DFT results

formula, method, breaking N–N bond length in the transition state [angstrom], magnitude of the TS imaginary frequency with the slab atoms held fixed [1/cm], net Bader charge of the adsorbate at the transition state [e], E_ZPE(TS) − E_ZPE(IS) [eV]
elementary step N2_ads → 2 N_ads at the Al-terminated NiAl(100) surface, rev-vdW-DF2, 2.09, 380, -3.30, -0.04